Within HSE06 ΔSCF on r²SCAN geometries, the metal atom (of those within 4 Å) whose 1s level changes most at interstitial H (charge +1) in amorphous In-Ga-Zn oxide (In:Ga:Zn = 2:2:1) (remark: not checked against measurements; a learned potential made the glass; without the cell's charged background, about 0.2 eV higher per unit of positive charge; some sites include a lasting rearrangement of the glass) is found to have a Ga 2p BE shift vs. the defect-free film's Ga mean (average of 11 Ga sites) of 0.41 eV, a minimum Ga 2p core-level shift (CLS) across 11 Ga sites, referenced to the mean Ga binding energy in the defect-free film of -0.11 eV, a highest gallium 2p binding-energy shift among the 11 sites occupied by gallium, with that element's mean in the defect-free film taken as zero of 0.99 eV, an average Ga 2p binding energy shift of the 8 Ga atoms coordinated by 4 O, with respect to the Ga average in the defect-free film of 0.40 eV, an average Ga 2p binding energy shift of the 3 Ga atoms coordinated by 5 O, with respect to the Ga average in the defect-free film of 0.43 eV and an In 3d BE shift vs. the defect-free film's In mean (average of 11 In sites) of 0.26 eV.
Within HSE06 ΔSCF on r²SCAN geometries, a Ga atom (with a share of the trapped electrons; neighbours O at 1.87, 1.91 and 1.97 Å; nearest metal Ga at 2.54 Å; 3.46 Å from the defect) at interstitial H (charge -1; as a hydroxyl; nearest metals Ga at 2.4 Å, In at 2.7 Å, In at 2.8 Å, Ga at 3.1 Å and Zn at 3.4 Å) in non-crystalline In–Ga–Zn oxide with [In]:[Ga]:[Zn] = 1:3:2 (remark: not checked against measurements; a learned potential made the glass; metals trap two of the electrons, and in HSE06 such forms are almost never as stable as charge +1; without the cell's charged background, about 0.2 eV higher per unit of positive charge) is found to have a ΔE_B(Ga 2p) with respect to the pristine-film Ga average of -0.18 eV.
Within HSE06 ΔSCF on r²SCAN geometries, a Ga atom (neighbours O at 1.81, 1.83 and 1.84 Å; H at 1.62 Å; nearest metal Zn at 3.03 Å; 1.62 Å from the defect) at an O vacancy holding one H (charge +1; as H on metal; the missing O was bonded to 1 In, 1 Ga and 2 Zn; nearest metals Ga at 1.9 Å, Zn at 2.0 Å, In at 2.1 Å, Zn at 2.6 Å and Ga at 3.5 Å) in InGaZnO4 (amorphous, quench rate = 270 K/ps) (remark: not checked against measurements; a learned potential made the glass; without the cell's charged background, about 0.2 eV higher per unit of positive charge) is found to have a ΔE_B(Ga 2p) with respect to the pristine-film Ga average of -0.47 eV.
Within PBEsol ΔSCF on r²SCAN geometries, a fluorine interstitial defect in GaN (charge -1, atom: Ga with 4 N at 1.97 to 2.02 Å and 1 F at 1.98 Å, 2.0 Å from the defect) (remark: such values missed their lab check, which had only other elements) is found to have a Ga 2p core-level shift relative to the perfect crystal of -0.52 eV.